Relaxed structures from a DFT study of one Kr atom in amorphous MgSiO3

They can include metastable forms, forms that only their symmetry keeps from distorting, and reference structures, such as a clean host or a free molecule. Many lattices were held, and may come from another functional. Learned potentials proposed many of the starting structures, and made any amorphous part.

A cell of the film with one added Kr (1 Kr, 22 Mg, 66 O and 22 Si atoms), relaxed in r2SCAN+rVV10:
111
Lattice="11.1061 0.2487 0.2754 0.2443 10.8023 -0.1162 0.2695 -0.1148 10.902" pbc="T T T"
Si 4.892 7.342 0.235
O 5.623 8.759 0.368
O 4.855 3.006 0.494
O 10.108 6.612 0.452
Mg 8.606 8.449 0.546
O 5.766 6.075 0.644
Si 3.824 1.765 0.722
O 4.601 0.395 0.79
O 9.28 1.47 0.834
O 1.344 6.718 1.041
O 9.373 4.096 1.103
Mg 3.748 9.634 1.156
Mg 7.624 2.799 1.317
O 3.683 7.575 1.319
Si 9.489 5.616 1.616
O 8.056 6.368 1.633
Mg 6.459 10.493 1.603
O 3.311 5.001 1.79
Si 2.668 6.411 1.949
Si 6.573 5.82 2.029
O 3.18 2.209 2.176
Mg 10.286 2.439 2.172
O 6.534 4.271 2.363
O 7.659 8.953 2.364
Kr 11.017 9.789 2.385
O 6.83 1.397 2.483
Mg 4.541 3.772 2.507
O 2.651 10.536 2.45
Si 2.207 1.23 3.144
O 10.176 5.687 3.056
O 5.224 9.485 3.074
O 0.663 1.783 3.16
O 6.097 6.835 3.245
Si 6.477 8.499 3.379
O 2.372 6.779 3.485
O 8.984 2.316 3.703
Si 7.494 1.699 3.905
Mg 3.569 9.964 4.244
O 4.473 4.269 4.44
Mg 0.993 7.75 4.421
Si 9.811 6.346 4.529
O 10.046 7.937 4.471
O 2.946 1.166 4.588
O 6.485 2.625 4.769
O 7.596 0.376 4.893
O 7.016 8.457 4.925
Mg 3.009 5.486 4.958
Mg 8.881 9.39 5.036
O 1.691 9.518 4.973
Mg 10.434 1.885 5.082
O 8.489 5.717 5.16
O 11.155 5.963 5.385
Mg 6.684 6.47 5.447
O 10.339 10.711 5.437
Si 5.458 3.61 5.514
O 1.878 3.899 5.527
O 4.311 8.906 5.722
Si 0.425 4.396 5.964
O 2.001 7.08 6.02
Si 0.643 10.235 5.959
Mg 2.452 2.128 6.177
O 10.329 3.591 6.176
O 0.712 1.027 6.438
O 6.374 4.642 6.362
O 4.394 6.426 6.384
Si 3.432 7.756 6.432
Si 7.531 0.675 6.557
O 4.526 2.746 6.609
Mg 8.376 4.12 6.604
Mg 6.145 9.122 6.668
O 5.869 0.547 6.802
O 8.239 2.052 6.915
O 8.132 9.977 6.996
Mg 0.558 7.168 7.443
O 6.931 7.189 7.365
O 0.618 5.018 7.516
O 9.679 7.579 7.568
O 11.494 9.582 7.602
Si 4.901 1.525 7.651
O 3.401 0.909 7.919
Mg 5.5 5.81 7.922
O 3.027 8.337 7.903
Si 8.331 6.955 8.231
Mg 10.582 1.614 8.327
O 1.975 2.883 8.344
Mg 9.604 9.467 8.28
O 8.481 5.334 8.422
O 5.354 9.426 8.508
Si 0.817 3.965 8.765
O 5.606 1.882 9.036
O 9.194 0.567 9.12
Si 2.308 1.412 9.07
Si 4.045 8.685 9.101
O 0.997 0.539 9.176
O 10.582 3.361 9.209
O 5.322 4.473 9.195
O 0.969 7.36 9.376
Mg 1.178 9.376 9.419
O 4.601 7.156 9.594
O 8.138 7.919 9.572
Mg 6.811 9.421 9.741
Mg 8.986 4.152 9.897
Si 5.893 3.241 9.956
O 1.219 4.808 10.068
O 3.128 9.374 10.222
O 7.438 3.206 10.404
O 2.937 1.708 10.506
O 10.364 9.59 10.52
Si 0.856 6.322 10.567
Si 9.209 0.176 10.693
O 7.983 10.346 10.952

A cell of the film with one added Kr (1 Kr, 22 Mg, 66 O and 22 Si atoms), relaxed in r2SCAN+rVV10:
111
Lattice="11.1061 0.2487 0.2754 0.2443 10.8023 -0.1162 0.2695 -0.1148 10.902" pbc="T T T"
Si 5.037 7.274 0.232
O 7.938 10.298 0.241
O 5.957 8.586 0.442
O 4.835 2.944 0.502
Si 3.899 1.628 0.706
O 9.013 4.495 0.745
O 5.813 5.952 0.665
O 10.02 7.011 0.657
Mg 8.197 8.331 0.733
O 10.641 10.46 0.746
O 4.742 0.281 0.761
O 9.07 1.769 0.786
O 1.427 6.757 0.905
Kr 0.732 3.32 1.029
Mg 3.884 9.542 1.247
Mg 7.657 2.996 1.319
O 3.81 7.526 1.287
Si 9.36 5.792 1.552
Mg 6.551 10.564 1.713
O 3.314 4.969 1.769
O 7.96 6.6 1.826
Si 2.705 6.405 1.873
Si 6.536 5.849 2.123
Mg 10.357 1.338 2.224
O 3.219 2.034 2.158
O 2.63 10.374 2.389
O 6.737 1.518 2.526
Mg 4.548 3.711 2.46
O 6.559 4.308 2.458
O 7.676 9.107 2.663
O 10.053 5.566 2.974
Si 2.241 1.046 3.136
O 5.157 9.476 3.062
O 0.685 1.473 3.265
O 5.982 6.881 3.292
O 2.406 6.784 3.409
Si 6.385 8.52 3.494
O 9.047 2.091 3.624
Si 7.508 1.709 3.915
O 10.055 7.927 4.22
Mg 3.524 9.838 4.262
O 4.536 4.251 4.387
Si 9.795 6.341 4.405
Mg 0.98 7.68 4.366
Mg 8.846 9.429 4.515
O 3.03 1.028 4.554
O 1.643 9.479 4.826
O 7.514 0.373 4.907
O 6.702 2.747 4.867
Mg 3.045 5.466 4.885
O 6.938 8.474 5.018
Mg 10.422 1.906 5.065
O 8.484 5.789 5.134
O 11.193 5.99 5.206
O 10.281 10.68 5.177
O 1.871 3.863 5.423
Si 5.522 3.657 5.498
Mg 6.687 6.51 5.526
Si 0.42 4.427 5.824
O 4.29 8.908 5.796
Si 0.553 10.206 5.757
Mg 2.408 2.054 6.044
O 10.293 3.661 6.006
O 2.031 7.068 5.99
O 0.617 0.996 6.328
O 6.397 4.682 6.396
O 4.44 6.392 6.356
O 4.55 2.797 6.538
Mg 8.396 4.144 6.547
Si 3.459 7.698 6.458
Si 7.521 0.645 6.576
O 5.841 0.584 6.772
Mg 6.147 9.146 6.751
O 8.367 1.937 7.003
O 8.045 10.009 7.149
O 0.596 5.035 7.364
O 6.924 7.219 7.424
O 11.39 9.558 7.357
Mg 0.63 7.324 7.474
O 9.719 7.48 7.511
Si 4.855 1.571 7.58
O 3.309 1.044 7.785
Mg 5.529 5.789 7.948
O 3.066 8.178 7.973
Mg 9.599 9.358 8.132
Si 8.361 6.946 8.217
Mg 10.545 1.462 8.33
O 8.423 5.322 8.382
O 1.963 3.044 8.549
O 5.36 9.467 8.591
Si 0.672 4.053 8.677
Si 2.309 1.504 9.044
O 5.508 1.869 9.001
O 10.508 3.325 9.025
O 1.041 0.57 9.14
Si 4.076 8.652 9.139
O 5.224 4.456 9.213
O 9.52 0.151 9.376
O 0.73 7.78 9.485
O 8.272 7.976 9.536
O 4.738 7.158 9.609
Mg 6.927 9.506 9.748
Mg 8.89 4.066 9.777
O 0.799 5.155 9.844
Si 5.823 3.209 9.935
Mg 1.249 9.654 10.034
O 7.36 3.11 10.325
O 3.222 9.307 10.324
O 3.066 1.505 10.447
Si 0.678 6.604 10.569
Si 9.368 0.211 10.986

A cell of the film with one added Kr (1 Kr, 22 Mg, 66 O and 22 Si atoms), relaxed in r2SCAN+rVV10:
111
Lattice="11.1061 0.2487 0.2754 0.2443 10.8023 -0.1162 0.2695 -0.1148 10.902" pbc="T T T"
Mg 1.233 10.07 0.114
O 7.916 10.29 0.087
O 10.397 9.82 0.434
Si 5.112 7.345 0.528
O 5.128 2.989 0.627
Mg 8.892 8.382 0.601
O 5.831 8.769 0.642
O 9.159 1.566 0.741
Si 4.004 1.804 0.711
O 1.794 6.252 0.738
O 10.353 6.686 0.748
O 4.695 0.382 0.76
O 5.928 6.024 0.859
O 9.38 4.207 1.019
Mg 3.923 9.628 1.296
Mg 7.611 2.843 1.401
O 3.824 7.557 1.532
Mg 6.609 10.548 1.603
Si 9.576 5.632 1.735
O 8.21 6.522 1.838
O 2.298 10.72 1.81
Mg 10.281 2.556 1.898
Si 2.763 6.375 2.016
O 3.316 2.207 2.138
Si 6.741 5.895 2.248
O 3.574 5.074 2.398
Mg 4.812 3.645 2.591
O 6.736 4.346 2.588
O 6.645 1.497 2.667
Si 2.094 1.296 2.83
O 0.708 2.147 2.796
O 7.626 9.267 2.805
O 10.137 5.429 3.225
O 5.003 9.51 3.189
O 6.158 6.968 3.336
O 2.061 6.788 3.389
O 8.864 2.513 3.48
Si 6.339 8.646 3.607
Si 7.497 1.81 4.004
O 10.313 0.305 4.121
O 9.952 7.908 4.128
O 2.678 1.044 4.336
Mg 9.084 9.672 4.275
Mg 3.456 9.945 4.433
O 4.479 3.888 4.494
Mg 3.105 5.286 4.463
Si 9.672 6.375 4.52
Mg 0.833 7.691 4.521
Mg 10.476 2.257 4.618
O 1.549 9.507 4.65
O 7.693 0.471 5.02
O 6.718 2.744 5.097
O 8.324 5.838 5.187
O 6.707 8.559 5.168
O 1.717 3.913 5.271
Si 11.408 10.693 5.321
O 10.976 6.137 5.53
Mg 6.495 6.552 5.56
Si 5.436 3.563 5.704
O 4.359 6.408 5.716
Si 0.311 4.431 5.834
Mg 2.301 2.128 5.946
O 0.387 1.068 5.996
O 10.156 3.699 5.962
O 4.047 9.021 6.023
O 1.88 7.186 6.146
O 10.293 9.868 6.159
Si 3.432 7.567 6.375
Mg 8.247 4.199 6.594
O 6.212 4.7 6.551
O 5.715 0.588 6.741
Si 7.402 0.624 6.683
O 4.406 2.713 6.729
Mg 5.974 9.189 6.865
O 8.244 1.907 7.164
O 0.569 4.82 7.436
O 7.788 10.051 7.417
Mg 0.463 6.829 7.487
O 6.865 7.159 7.556
O 9.652 7.534 7.673
Si 4.822 1.49 7.757
Kr 1.431 9.549 7.846
Mg 10.064 1.554 7.886
Mg 9.556 9.451 7.856
O 3.649 7.418 8.005
O 3.385 0.808 8.117
Mg 5.368 5.891 8.145
O 1.858 2.707 8.246
Si 8.309 6.886 8.349
O 8.52 5.264 8.413
Si 0.646 3.72 8.648
O 5.302 9.362 8.72
O 5.699 1.863 9.047
O 10.406 3.126 8.963
O 9.641 0.147 9.208
Si 4.129 8.387 9.25
Si 2.367 1.475 9.257
O 5.281 4.427 9.291
O 0.963 7.059 9.311
O 8.2 7.703 9.78
Mg 6.937 9.29 9.777
Mg 9.05 4.107 9.901
O 4.898 7.061 9.913
O 1.193 0.712 9.96
Si 5.983 3.223 9.979
O 0.876 4.501 10.031
O 3.299 2.095 10.405
O 7.521 3.198 10.403
O 3.187 9.062 10.364
Si 0.936 6.078 10.519
Si 9.665 10.865 10.707

A cell of the film with one added Kr (1 Kr, 22 Mg, 66 O and 22 Si atoms), relaxed in r2SCAN+rVV10:
111
Lattice="11.1061 0.2487 0.2754 0.2443 10.8023 -0.1162 0.2695 -0.1148 10.902" pbc="T T T"
Mg 1.163 10.387 0.166
O 7.71 10.441 0.196
Si 4.862 7.351 0.258
O 9.03 1.878 0.546
O 5.619 8.753 0.504
O 4.955 3.111 0.567
O 5.825 6.114 0.575
O 10.576 6.496 0.596
Si 3.867 1.916 0.732
O 1.874 5.417 0.729
O 10.203 10.252 0.843
O 4.574 0.508 0.862
Mg 8.623 8.676 0.926
O 9.254 4.245 1.12
O 3.53 7.464 1.213
Mg 3.85 9.677 1.224
Mg 7.446 3.025 1.279
Si 9.564 5.731 1.621
O 8.184 6.647 1.591
Mg 6.414 10.668 1.664
O 2.25 10.782 1.832
Si 2.693 6.189 1.888
Mg 10.093 2.644 2.026
Si 6.672 6.008 1.962
O 3.132 2.384 2.125
O 6.684 4.491 2.418
O 6.559 1.664 2.489
O 3.707 5.185 2.556
O 7.591 9.251 2.666
Mg 4.86 3.723 2.843
Si 2.025 1.358 2.857
O 0.523 1.978 2.894
O 10.066 5.668 3.142
O 1.839 6.748 3.111
O 6.049 7.03 3.059
O 5.015 9.554 3.064
O 8.826 2.412 3.522
Si 6.303 8.604 3.469
Si 7.356 1.878 3.875
O 2.776 1.114 4.283
O 9.953 8.031 4.346
Mg 3.465 10.022 4.302
Mg 0.897 7.709 4.422
Mg 2.884 5.425 4.454
Mg 8.778 9.575 4.503
Si 9.714 6.447 4.552
O 1.594 9.507 4.639
O 7.419 0.502 4.788
Mg 10.328 2.031 4.807
O 6.409 2.812 4.788
O 4.508 4.423 4.78
O 10.294 10.874 4.796
O 6.806 8.482 5.007
O 1.745 3.883 5.115
O 8.425 5.868 5.259
O 11.111 6.141 5.427
Si 0.503 10.384 5.45
O 10.145 3.715 5.748
Si 0.322 4.368 5.661
Si 5.484 3.696 5.788
Mg 6.729 6.557 5.815
O 4.211 9.104 5.77
Mg 2.399 2.18 5.913
O 2.275 6.98 5.871
O 0.673 1.118 6.043
Si 7.489 0.671 6.465
Si 3.571 7.798 6.467
O 4.838 6.803 6.605
O 4.487 2.668 6.669
O 6.457 4.609 6.688
Mg 6.076 9.203 6.716
O 5.858 0.509 6.842
O 8.181 9.982 6.792
O 8.176 2.022 6.879
Mg 8.463 4.049 6.852
O 11.218 9.957 7.135
O 0.528 4.665 7.28
Mg 0.834 6.667 7.446
Si 4.904 1.47 7.728
O 7.222 7.132 7.717
O 9.962 7.417 7.771
O 3.033 8.34 7.919
O 3.471 0.749 8.036
Mg 9.6 9.338 7.952
O 1.922 2.67 8.114
Mg 5.6 5.944 8.197
Mg 10.782 0.95 8.267
Si 0.545 3.506 8.423
Si 8.63 6.832 8.535
O 10.351 2.838 8.587
O 5.424 9.421 8.599
O 8.797 5.216 8.686
Si 2.385 1.395 9.083
O 5.63 1.93 9.069
O 1.625 6.103 9.131
Si 4.034 8.742 9.124
O 5.09 4.492 9.24
O 9.636 10.869 9.219
O 1.087 0.56 9.462
Kr 0.554 8.48 9.483
O 4.646 7.223 9.609
O 8.457 7.897 9.833
Mg 6.941 9.229 9.821
Si 5.857 3.335 9.944
Mg 9.238 3.71 9.987
O 0.494 3.983 9.98
O 7.401 3.389 10.322
O 3.241 9.438 10.334
O 3.058 1.919 10.437
Si 1.076 5.469 10.447
Si 9.202 0.229 10.933

A cell of the film with one added Kr (1 Kr, 22 Mg, 66 O and 22 Si atoms), relaxed in r2SCAN+rVV10:
111
Lattice="10.9945 -0.0301 -0.0708 -0.03 10.5955 -0.1813 -0.0711 -0.1812 11.2351" pbc="T T T"
Mg 2.454 1.582 -0.004
O 2.694 8.409 0.007
O 4.268 3.902 0.233
Si 1.174 4.588 0.177
O 4.186 0.109 0.325
Mg 6.201 1.135 0.475
Si 9.534 3.325 0.615
O 8.372 4.411 0.965
Si 3.495 9.455 0.954
O -0.016 3.942 1.135
O 10.456 9.582 1.101
O 2.013 5.514 1.246
O 9.2 1.878 1.262
O 8.643 7.02 1.335
O 6.875 10.236 1.318
Si 4.228 3.323 1.736
O 6.334 5.633 1.729
O 2.849 2.403 1.815
O 4.704 8.617 1.753
Si 7.932 5.746 1.913
Mg 8.683 8.849 2.001
O 5.422 2.221 2.067
O 2.561 10.141 2.08
Mg 4.699 6.492 2.182
Si 5.998 9.484 2.416
Mg 0.703 10.196 2.618
O 4.222 4.517 2.781
Si 1.741 6.018 2.786
O 0.537 7.131 2.834
Si 9.52 1.446 2.863
Mg 3.786 0.988 2.998
O 0.137 1.471 3.045
Mg 1.465 2.882 3.238
O 6.932 8.47 3.184
O 8.88 0.024 3.311
O 3.061 6.886 3.305
Mg 6.026 4.635 3.548
O 8.045 5.322 3.537
O 5.418 0.004 3.674
O 8.669 2.551 3.675
O 1.417 4.769 3.727
Mg 6.911 1.519 3.824
O 9.221 7.944 3.939
Si 10.792 7.672 4.101
O 5.388 6.412 4.297
O 2.674 1.819 4.389
O 0.422 9.273 4.377
Mg 7.369 7.055 4.503
O 6.137 3.08 4.765
Si 3.921 6.958 4.79
Mg 9.002 4.007 4.923
Mg 8.43 9.632 4.862
O 4.009 8.458 5.342
O 0.102 6.757 5.438
Mg 5.396 9.941 5.421
O 7.414 0.645 5.671
O -0.016 3.587 5.668
Mg 1.262 5.178 5.7
O 3.126 6.002 5.815
O 6.962 8.58 5.824
O 10.716 0.872 5.902
Si 3.118 1.782 5.917
Si 0.124 9.902 5.953
O 8.163 5.982 6.247
O 3.964 0.503 6.293
O 3.96 3.166 6.296
Si 5.585 3.21 6.26
O 9.756 9.124 6.315
Si 0.232 2.305 6.619
O 8.557 2.997 6.659
O 5.819 4.737 6.762
Mg 9.748 7.193 6.751
O 1.368 9.661 6.845
Si 7.709 1.642 6.922
O 1.859 2.063 6.925
Mg 3.223 9.379 6.956
O 6.195 2.161 7.328
Mg 3.79 5.137 7.391
Si 7.053 5.621 7.384
Si 6.524 8.472 7.38
O 5.292 9.472 7.6
O 6.145 6.931 7.719
O 1.791 4.758 7.823
O 10.466 5.866 7.971
O 10.831 2.571 8.098
O 8.366 0.869 8.233
Mg 9.477 4.073 8.211
O 7.798 8.825 8.354
Mg 2.299 3.025 8.704
O 7.72 4.936 8.676
Si 0.922 5.802 8.74
O 1.949 7.069 8.835
O 4.203 4.102 8.925
O 2.973 9.45 8.97
Si 7.894 10.256 9.118
Mg 4.644 -0.121 9.465
Mg 10.195 1.457 9.521
O 3.728 1.721 9.662
Si 1.995 8.441 9.72
O 6.565 -0.004 10.035
Si 4.644 3.053 10.04
O 0.414 8.768 9.96
O 9.264 10.283 10.024
O 9.259 3.057 10.23
O 0.539 5.402 10.272
O 6.169 2.635 10.376
Mg 7.426 4.064 10.365
Kr 5.34 6.852 10.456
O 1.71 3.183 10.583
Si 10.671 9.845 10.828
O 0.56 0.659 10.869

A cell of the film with one added Kr (1 Kr, 22 Mg, 66 O and 22 Si atoms), relaxed in r2SCAN+rVV10:
111
Lattice="10.9945 -0.0301 -0.0708 -0.03 10.5955 -0.1813 -0.0711 -0.1812 11.2351" pbc="T T T"
O 2.833 8.184 -0.092
Mg 2.6 1.458 0.082
Si 1.154 4.554 0.186
O 4.036 -0.001 0.273
O 4.21 3.873 0.409
Mg 6.757 1.397 0.538
Si 9.448 3.499 0.647
O 8.296 4.628 0.894
Si 3.45 9.327 0.917
O 10.311 9.539 0.974
O 10.896 4.075 1.085
O 9.059 2.021 1.25
O 2.069 5.469 1.243
O 8.14 7.26 1.448
O 6.936 10.32 1.395
Mg 4.131 5.795 1.533
O 6.023 5.644 1.588
O 4.734 8.684 1.73
Si 7.598 5.859 1.841
O 3.088 2.058 1.915
Si 4.343 3.078 1.873
O 5.821 2.406 2.039
Mg 8.562 9.036 1.972
O 2.354 9.863 2.001
Si 5.906 9.628 2.415
Mg 0.479 10.184 2.527
O 0.471 7.095 2.739
Si 1.687 6.011 2.794
Si 9.503 1.529 2.851
O 0.124 1.571 2.929
O 4.102 4.268 2.91
Mg 3.363 0.615 3.208
O 3.091 6.777 3.215
O 9.075 0.039 3.297
O 7.779 5.401 3.422
Mg 5.831 4.792 3.518
O 6.79 8.85 3.504
O 5.227 0.193 3.565
Mg 6.742 1.681 3.741
O 8.617 2.592 3.652
O 1.356 4.781 3.727
Mg 1.253 2.869 3.811
O 9.142 7.943 3.869
Si 10.71 7.637 4.014
O 0.393 9.208 4.296
O 5.406 6.407 4.468
Mg 7.265 7.155 4.476
O 2.519 1.606 4.608
Si 3.916 6.97 4.727
O 6.277 3.339 4.816
Mg 8.388 4.102 4.833
Mg 8.419 9.653 4.843
O 4.004 8.501 5.216
Mg 5.512 9.841 5.217
O 0.023 6.681 5.319
O 7.353 0.696 5.529
O 0.468 3.339 5.662
Mg 1.28 5.184 5.713
O 3.098 6.074 5.822
Si 0.198 9.758 5.919
O 10.884 0.75 5.96
O 6.992 8.57 5.968
Si 3.209 1.65 6.051
O 8.08 5.931 6.142
O 3.963 3.119 6.243
O 4.175 0.437 6.308
Si 5.566 3.328 6.264
O 9.789 9.041 6.268
O 8.643 2.988 6.469
Si 0.459 2.132 6.718
Mg 9.738 7.108 6.664
O 1.47 9.397 6.728
Si 7.717 1.689 6.777
O 5.686 4.845 6.851
Mg 3.348 9.344 6.962
O 2.042 1.808 7.208
O 6.255 2.282 7.268
Si 7.035 5.636 7.365
Mg 3.773 5.3 7.5
Si 6.577 8.51 7.528
O 1.889 4.672 7.845
O 10.576 5.742 7.819
O 5.281 9.387 7.801
Mg 9.52 3.967 7.998
O 6.322 6.954 7.972
O 8.352 0.938 8.066
O 10.88 2.52 8.102
O 7.861 8.984 8.406
O 7.786 4.784 8.484
Si 0.991 5.741 8.682
O 1.994 7.034 8.739
Mg 2.455 3.014 8.799
O 2.978 9.479 8.957
O 4.211 4.232 9.097
Si 8.037 -0.146 9.244
Mg 4.718 -0.129 9.612
Si 2.072 8.391 9.669
Mg 10.588 1.702 9.806
O 3.85 1.793 9.765
O 0.503 8.746 9.954
O 9.475 -0.097 10.066
O 6.733 0.205 10.09
Kr 9.034 6.982 10.117
Si 4.703 3.146 10.175
Mg 7.521 4.187 10.241
O 0.659 5.381 10.234
O 9.308 3.155 10.261
O 6.246 2.831 10.47
O 1.61 3.06 10.651
Si 10.719 9.84 10.763
O 0.713 0.584 11.02

A cell of the film with one added Kr (1 Kr, 22 Mg, 66 O and 22 Si atoms), relaxed in r2SCAN+rVV10:
111
Lattice="10.9945 -0.0301 -0.0708 -0.03 10.5955 -0.1813 -0.0711 -0.1812 11.2351" pbc="T T T"
Mg 2.692 1.593 0.14
O 4.108 3.275 0.21
Si 1.012 4.443 0.203
O 2.733 8.294 0.201
O 4.031 0.072 0.348
Mg 6.855 1.436 0.54
Si 9.344 3.442 0.581
O 8.344 4.701 0.722
O 6.241 5.987 0.832
O 10.836 3.842 1.141
Si 3.448 9.454 1.072
O 10.386 9.604 1.088
O 1.925 5.408 1.162
O 8.495 7.356 1.184
O 6.928 10.305 1.349
O 8.853 2.07 1.362
Si 7.735 6.044 1.557
Si 4.434 3.159 1.791
O 4.749 8.681 1.783
Mg 4.737 6.526 1.988
Mg 8.604 9.102 1.958
O 5.868 2.423 2.074
O 3.084 2.27 2.165
O 2.481 10.04 2.228
Si 5.961 9.65 2.427
O 4.445 4.593 2.49
Mg 0.576 10.255 2.582
Si 1.721 5.999 2.695
O 0.499 7.092 2.741
O 0.061 1.577 2.931
Si 9.444 1.638 2.927
O 7.657 5.583 3.127
O 3.061 6.854 3.197
Mg 1.458 2.872 3.299
O 8.86 0.194 3.354
Mg 3.492 0.783 3.428
O 6.828 8.78 3.431
O 5.312 0.178 3.613
Mg 6.017 4.614 3.619
O 1.461 4.759 3.671
Mg 6.84 1.646 3.814
O 8.68 2.755 3.808
O 9.134 8.048 3.817
Si 10.667 7.619 3.97
O 5.406 6.45 4.125
O 0.393 9.203 4.31
Mg 7.318 7.14 4.403
O 2.376 1.788 4.628
Si 3.948 6.915 4.688
O 5.98 3.1 4.821
Mg 8.445 9.695 4.881
O 10.745 6.464 5.111
Mg 9.124 4.053 5.197
O 4.066 8.396 5.327
Mg 5.537 9.891 5.317
O 7.329 0.679 5.616
Mg 1.252 5.111 5.621
O 0.038 3.557 5.732
O 3.253 5.814 5.659
Si 0.193 9.993 5.842
O 10.628 0.917 5.858
O 7.089 8.554 5.958
Si 3.019 1.703 6.082
O 4.084 0.526 6.161
O 8.07 5.875 6.178
Si 5.485 3.189 6.334
O 9.937 9.078 6.308
O 3.861 3.118 6.446
O 1.613 10.147 6.492
Si 0.209 2.276 6.708
O 8.482 3.001 6.735
Mg 9.662 7.122 6.696
O 5.728 4.732 6.822
Si 7.641 1.627 6.917
Kr 1.589 7.582 6.853
Mg 3.383 9.499 6.992
O 1.815 2.03 7.141
O 6.144 2.153 7.372
Mg 3.751 5.09 7.429
Si 6.998 5.605 7.399
Si 6.585 8.484 7.501
O 5.353 9.499 7.685
O 6.153 6.943 7.814
O 1.781 4.711 7.885
O 10.433 5.847 7.961
O 8.306 0.757 8.1
O 10.723 2.525 8.145
Mg 9.301 3.906 8.479
O 7.843 8.81 8.506
O 7.643 4.983 8.729
Mg 2.403 3.02 8.775
Si 0.819 5.651 8.838
O 3.034 9.155 9.009
O 4.223 4.116 9.07
Si 8.019 10.313 9.141
O 1.95 6.715 9.375
O 3.863 1.593 9.452
Mg 4.709 10.34 9.483
Mg 10.715 1.652 9.845
Si 2.062 8.242 9.91
Si 4.745 2.886 9.975
O 0.485 8.684 10.017
O 9.495 -0.185 10.135
O 6.734 0.101 10.145
O 9.303 2.913 10.263
O 0.225 5.086 10.251
O 6.297 2.822 10.381
Mg 6.838 4.702 10.498
O 1.554 2.995 10.62
Si 10.757 9.808 10.836
O 0.813 0.516 11.068

A cell of the film with one added Kr (1 Kr, 22 Mg, 66 O and 22 Si atoms), relaxed in r2SCAN+rVV10:
111
Lattice="10.9945 -0.0301 -0.0708 -0.03 10.5955 -0.1813 -0.0711 -0.1812 11.2351" pbc="T T T"
O 2.776 8.277 -0.048
Mg 2.71 1.618 0.059
Si 1.154 4.511 0.136
O 4.143 3.489 0.209
O 4.055 0.086 0.28
Mg 6.85 1.434 0.501
Si 9.463 3.406 0.555
O 8.393 4.57 0.874
Si 3.455 9.408 0.913
O 10.952 3.884 1.049
O 6.367 5.937 0.995
O 10.39 9.58 0.987
O 2.028 5.404 1.204
O 8.997 1.979 1.255
O 6.951 10.309 1.314
O 8.687 7.135 1.588
O 4.757 8.647 1.662
Si 4.436 3.192 1.773
Si 7.819 5.863 1.79
O 5.821 2.364 2.03
Mg 4.786 6.518 2.036
Mg 8.628 9.007 1.955
O 3.075 2.277 2.056
O 2.472 9.967 2.084
Si 5.985 9.58 2.358
Mg 0.572 10.185 2.542
O 4.45 4.576 2.57
Si 1.763 5.982 2.728
Si 9.492 1.51 2.845
O 0.517 7.046 2.79
O 0.113 1.536 2.895
O 3.083 6.873 3.209
O 6.913 8.633 3.233
O 9.002 0.039 3.308
Mg 3.514 0.736 3.255
Mg 1.478 2.863 3.273
O 7.69 5.359 3.359
O 5.329 0.078 3.586
O 8.653 2.591 3.701
O 1.529 4.741 3.709
Mg 6.785 1.637 3.753
Mg 5.917 4.647 3.792
O 9.203 7.894 4.042
Si 10.78 7.609 4.064
O 5.38 6.492 4.188
O 0.417 9.211 4.319
Mg 7.351 7.117 4.447
O 2.49 1.773 4.54
Si 3.912 7.013 4.709
O 5.913 3.036 4.824
Mg 8.463 9.655 4.881
Mg 9.1 3.97 4.991
O 4.034 8.51 5.262
O 0.121 6.662 5.378
Mg 5.482 9.958 5.357
O 7.323 0.681 5.567
O 0.068 3.494 5.618
Mg 1.333 5.123 5.68
O 10.756 0.809 5.845
O 3.184 6.041 5.781
O 6.992 8.577 5.855
Si 0.175 9.841 5.918
Si 3.063 1.733 6.021
O 4.024 0.504 6.223
O 8.104 5.957 6.208
Si 5.464 3.226 6.346
O 9.821 9.073 6.329
O 3.841 3.149 6.458
Si 0.238 2.229 6.625
O 8.46 3.043 6.584
O 5.731 4.796 6.731
Mg 9.756 7.113 6.675
O 1.466 9.618 6.746
Si 7.635 1.672 6.834
Mg 3.322 9.398 6.946
O 1.832 1.926 7.08
O 6.152 2.189 7.358
Si 7.012 5.63 7.38
Si 6.574 8.524 7.422
Mg 3.796 5.339 7.501
O 5.34 9.522 7.613
O 1.862 4.713 7.788
O 6.184 6.978 7.825
O 10.482 5.732 7.878
O 10.721 2.533 8.036
O 8.344 0.893 8.05
Mg 9.31 3.91 8.321
O 7.835 8.956 8.352
Mg 2.521 3.042 8.65
O 7.6 4.894 8.675
Si 0.924 5.727 8.671
O 1.958 7.007 8.766
O 3.095 9.357 8.934
O 4.297 4.224 9.036
Si 8.039 10.413 9.052
O 3.915 1.716 9.477
Mg 4.769 -0.146 9.557
Si 2.08 8.377 9.669
Mg 10.785 1.737 9.762
O 0.523 8.792 9.906
Si 4.786 3.02 9.996
O 9.512 -0.119 10.053
O 6.757 0.168 10.075
Kr 9.008 7.088 10.123
O 9.403 3.05 10.205
O 0.598 5.347 10.221
O 6.33 2.877 10.411
O 1.607 3.05 10.501
Mg 6.998 4.705 10.563
Si 10.771 9.873 10.76
O 0.811 0.591 11.029
